Computed values

At the PBEsol level, SnSiO4 (Pmn2_1) (under biaxial strain of +1.5% in the (100) plane, other dimensions fixed) shows a strain-induced change in total energy of 6.222 meV per atom and a direction-averaged in-plane stress σ_ip (positive for tension) of 6.938 GPa.